Simulation summary

- LaPdFeGe$_2$ in F222, ε$_{biax}$ = -2.4% in the (001) plane: GGA-PBEsol magnetic moment 0.00 Bohr magnetons per atom
- Zn$_2$SnS$_3$ in P$\bar{3}$m1: PET-OMat-S (machine-learned potential) G$_{VRH}$ 28.18 GPa, E$_{VRH}$ 74.34 GPa, elastic stiffness coefficient c$_{11}$ 102.4 GPa, elastic stiffness coefficient c$_{12}$ 50.95 GPa, elastic stiffness coefficient c$_{13}$ 47.45 GPa, elastic stiffness coefficient c$_{33}$ 120.4 GPa